r2SCAN ΔSCF on r2SCAN+rVV10 geometries gives a Zn atom (in CH3Zn; bonded to C, and to 2 O of the surface) of the adsorbed product of the step O-H* + ZnMe2 → O-ZnMe* + CH4 on hydroxylated wurtzite ZnO(0001), with 5.6 bridging OH per nm² (coverage 0.92 per nm²) (remark: its lab check passed, but had no case like this; the slab has an unscreened polarization field; the slab's own field lowers the top's lines by roughly 0.2 eV against the substrate's; the product may have lower forms) a Zn 2p3/2 binding energy shift relative to the substrate peak of 0.78 eV and an initial-state component of the Zn 2p3/2 binding energy shift with respect to the substrate line of 0.84 eV.